Simulation summary

r²SCAN predicts that cubic Ga₁₂PtSc₄ (Im3̄m) has an unscreened Drude plasma energy of 3.46 eV, a position of the lowest plasmon resonance of 14.78 eV, a −ε_1/ε_2 at 633 nm of 0.17, an α_s (opaque sample) of 35 %, a VLT (10 nm film) of 19 % and an absorptive part ε_2 of the interband dielectric function averaged from 800 to 2500 nm of 59.

r²SCAN predicts that orthorhombic AsV (Cmcm) has a V 3d PDOS at E_F (states/eV/V atom) of 0.96, an As 4s PDOS at E_F (states/eV/As atom) of 0.011 and an As 4p PDOS at E_F (states/eV/As atom) of 0.077.

r²SCAN predicts that orthorhombic Fe₅GeTi₆ (Immm) has a site-projected magnetic moment of Ge of 0.06 μ_B.

r2SCAN+U gives rhombohedral Cr₂GaInO₆ (R3) an ab-plane hole mass of 5.5 m0 and a hole effective mass along [001] of 2.8 m0.

r²SCAN gives Na4B2O5 (C2/c) an elastic constant C11 of 147 GPa, an elastic constant C12 of 45.1 GPa, an elastic constant C13 of 46.7 GPa, an elastic constant C22 of 117 GPa, an elastic constant C23 of 34.9 GPa and an elastic constant C33 of 57.4 GPa.

HSE predicts that monoclinic Mn(SCN)₂·4H₂O (P2₁/c) has a calculated minimum vertical gap between the valence and conduction bands of 5.09 eV.

r²SCAN predicts that TaNi14Si (P4/mmm) has a magnetic moment per atom of 0.38 μ_B/atom.

r²SCAN gives orthorhombic GeLa₃Zn₃ (Imm2) an ω_p of 2.21 eV, a root-mean-square Fermi velocity of 2.51 ×10⁵ m/s, a product of resistivity and mean free path of 27.7 ×10⁻¹⁶ Ω m², a smallest intraband plasma frequency of 0.80 eV, a largest principal plasma frequency of 2.71 eV and a resistivity × MFP along the best axis of 18.2 ×10⁻¹⁶ Ω m².